[DD-RSH-CAM] hexagonal CdS, Fe interstitial defect (remark: a lower state may be missing; less sure for a partly filled d or f shell; this method missed its lab check): (+/2+) thermodynamic transition level above the valence band edge = 2.73 eV, (+/2+) thermodynamic transition level below the conduction band edge = 0.08 eV
[HSE06 hybrid DFT] Al7BN8 (Cm), W on Al's site, an ordered alloy, on the 4b site with 4 N neighbours at a mean 1.90 Å (remark: spin-orbit coupling matters here, and is left out; less sure for a partly filled d or f shell; the host's gap may be too narrow): (2+/3+) thermodynamic transition level above the valence band edge = 2.12 eV, (2+/3+) thermodynamic transition level below the conduction band edge = 2.93 eV, (+/2+) thermodynamic transition level above the valence band edge = 2.64 eV, (+/2+) thermodynamic transition level below the conduction band edge = 2.41 eV, (0/+) thermodynamic transition level above the valence band edge = 3.43 eV, donor ionization energy (0/+) = 1.62 eV
[HSE06 hybrid DFT] zincblende GaSb, Cl substitutional on Sb (remark: an unsure finite-size correction; spin-orbit coupling matters here, and is left out; a charge may not be stable): acceptor ionization energy (−/0) = 0.74 eV, (−/0) thermodynamic transition level below the conduction band edge = 0.14 eV, (2−/−) thermodynamic transition level above the valence band edge = 0.87 eV, (2−/−) thermodynamic transition level below the conduction band edge = 0.01 eV
[HSE06 hybrid DFT] 2H-WS2, vanadium substitutional on W (remark: less sure for a partly filled d or f shell; this method missed its lab check): acceptor ionization energy (−/0) = 0.18 eV, (−/0) thermodynamic transition level below the conduction band edge = 1.41 eV
[HISS] zincblende InP, Au substitutional on In, net spin 1 μB at charge -1 and 0 μB at charge -2 (remark: this method missed its lab check): (2−/−) thermodynamic transition level above the valence band edge = 0.98 eV, (2−/−) thermodynamic transition level below the conduction band edge = 0.74 eV
[HSE06 on r2SCAN geometries] interstitial Cu in amorphous SiOCN containing 11% H, mean over cells' lowest sites (remark: not checked against measurements; the glass is a bond-switching model): (+/2+) thermodynamic transition level above the valence band edge = 0.18 eV, (−/+) thermodynamic transition level above the valence band edge = 3.13 eV
[HSE06 hybrid DFT] zeta-Nb2O5, In substitutional on Nb (remark: the host's gap is unsure): acceptor ionization energy (−/0) = 0.87 eV, (−/0) thermodynamic transition level below the conduction band edge = 3.30 eV, (2−/−) thermodynamic transition level above the valence band edge = 1.24 eV, (2−/−) thermodynamic transition level below the conduction band edge = 2.93 eV
[DD-r2SCAN] Si-I, C interstitial defect, in its lowest form at each charge: acceptor ionization energy (−/0) = 0.91 eV, shift per unit pressure of the (0/-1) defect level measured from the valence band edge, ET − EV = -11 meV/GPa, d(EC − ET)/dp, 0/-1 level = -6 meV/GPa [experimental value: Si (Fd-3m): defect level above the valence band = 1 eV (for C, acceptor (0/-), interstitial)]
[DD-r2SCAN] wurtzite AlN (P63mc), defect pair of a Zn substitutional on Al and a H interstitial defect, in its lowest form at each charge (remark: not checked against measurements): (0/+) thermodynamic transition level above the valence band edge = 0.53 eV, shift per unit pressure of the (+1/0) defect level measured from the valence band edge, ET − EV = -4 meV/GPa, d(EC − ET)/dp, +1/0 level = 48 meV/GPa
[r2SCAN meta-GGA] alpha-Al2O3 (R-3c), Au substitutional on Al, in its lowest form at each charge (remark: not checked against measurements): (2−/−) thermodynamic transition level above the valence band edge = 3.44 eV, shift per unit pressure of the (-1/-2) defect level measured from the valence band edge, ET − EV = 18 meV/GPa, d(EC − ET)/dp, -1/-2 level = 32 meV/GPa
[dielectric-dependent range-separated hybrid r2SCAN] single-atom O adsorbate on free-standing puckered GeS monolayer (remark: the defect holds the carrier little better than the perfect sheet does; the same atoms are lower as another defect; one charge is never the lowest in HSE06 (negative U); such values missed their lab check): (0/+) thermodynamic transition level above the valence band edge = 0.00 eV, donor ionization energy (0/+) = 3.46 eV, defect level ε(+1/0) with respect to the vacuum level = -6.14 eV
[G₀W₀@r2SCAN + r2SCAN relaxation energies] ordered In0.125Al0.875N (Cm), Ta substitutional on Al, an ordered alloy, on the 4b site with 4 N neighbours at a mean 1.90 Å (remark: spin-orbit coupling matters here, and is left out; less sure for a partly filled d or f shell; the host's gap may be too narrow; not converged with the cell's size; not checked against measurements): (+/2+) thermodynamic transition level above the valence band edge = 3.38 eV